Simulation summary

With r2SCAN, we obtain for YMg8Zn4 in I4/mmm a K0 of 54 GPa. With r2SCAN+rVV10, we obtain for Ag3Pd3Te8 in R-3m a CIELAB lightness L* of 77, a CIE a* of -1, a CIE b* of 0.00 and a C* (CIELAB color) of 1. Calculations on the Ca-Mg-Ga compound CaMg₃Ga₄ in P4/mmm with r2SCAN yield a ρ × λ (worst axis) of 13.0 ×10⁻¹⁶ Ω m². Calculations on C₂₄H₃₂Lu₂O₂₂ in P1̄ with r2SCAN+rVV10 yield an energy above the convex hull of 105 meV/atom, a cohesive energy (E_coh) of 5.02 eV atom⁻¹ and a ρ_calc of 2.29 g/cm^3. With r2SCAN, we obtain for the calcium silver gallium fluoride CaAg₂GaF₈ in P2/m an electron effective mass of 13.00 m0. Calculations on Li2PbRh2O6 in C2/m with r2SCAN yield a splitting of the top two valence bands of 0.17 eV. With r2SCAN+U, we obtain for the magnesium zinc vanadium oxide MgZn₆V₁₂O₂₄ in P1 an energy above the convex hull of 68 meV/atom and a ρ_calc of 5.19 g/cm^3. Calculations on AgVCl5 in C2/c with r2SCAN+U+rVV10 yield a magnetic polarization J of 0.057 T. Calculations on Ta₄BTe₈ in Pbam with r2SCAN+rVV10 yield a plasma frequency of 1.86 eV, a √⟨v_F²⟩ of 3.65 ×10⁵ m/s, a resistivity–mean free path product (ρλ) of 61.2 ×10⁻¹⁶ Ω m², a smallest principal plasma frequency of 0.78 eV, a maximum Drude plasma frequency of 2.97 eV and a product of resistivity and electron mean free path along the most favourable axis of 26.6 ×10⁻¹⁶ Ω m². Calculations on the cesium lanthanum yttrium telluride Cs₃La₂YTe₆ in C2/m with r2SCAN+rVV10 yield an electron effective mass at 2° from the normal to the ab plane of 0.63 m0 and an effective electron mass m*e (⊥ to that direction) of 0.50 m0. Calculations on the Ti-Cr compound TiCr in P6₃/mmc with r2SCAN yield a closest Cr–Cr contact distance of 2.41 Å and a nearest-neighbour Ti–Cr distance of 2.55 Å. Calculations on KFe₂O₄(O₂) in P1̄ with r2SCAN+U yield a ΔE to next VB (same spin) of 0.00 eV.